## the reaction HCOOH* → HCOO* + H* on Mo(110) precovered with 8.9 Cl per nm², 1.12 nm² cell
harmonic transition-state theory on r2SCAN+rVV10//rev-vdW-DF2 results
remark: the same calculation in rev-vdW-DF2 missed its lab check on clean surfaces' barriers; the layer rearranges into a higher form than its reference, and a lower one may exist
log10 kf(200 °C) in s⁻¹: 8.6
log10 kf(300 °C) in s⁻¹: 9.0
log10 kf(400 °C) in s⁻¹: 9.2
300 °C reverse rate constant per site at unit coverages, log10(k/s⁻¹): 5.3

## oxygen-assisted activation H2* + O* → OH* + H* on Ru(10-15) precovered with 8.9 O per nm², 1.35 nm² cell
harmonic transition-state theory on RPBE//rev-vdW-DF2 results
remark: the layer rearranges into a higher form than its reference, and a lower one may exist; the search may have missed a lower arrangement of the layer
log10 of the forward rate constant in site⁻¹ s⁻¹ at 200 °C and unit coverages: 8.4
log10 of the forward rate constant in site⁻¹ s⁻¹ at 300 °C and unit coverages: 9.0
log10 of the forward rate constant in site⁻¹ s⁻¹ at 400 °C and unit coverages: 9.5
300 °C reverse rate constant per site at unit coverages, log10(k/s⁻¹): 1.1